Computed values

r2SCAN+rVV10 run on Mg2Ga2S5 in P-3m1, no. 164 finished: E_f = -1.22 eV per atom
r2SCAN+U run on MgMnB2O5 in P-1, no. 2 finished: mean atomic volume = 9.9 Å³/atom
HSE06 run on Sr6ZrO8 in Fm-3m, no. 225 finished: mean atomic volume = 17.3 Å³/atom
r²SCAN run on Zr2GeTe in P6_3/mmc, no. 194 finished: mass density = 6.99 g cm⁻³, energy above the convex hull of competing phases = -22 meV per atom, cohesive energy = 5.39 eV per atom, total density of states (TDOS) at E_F = 0.29 per eV per atom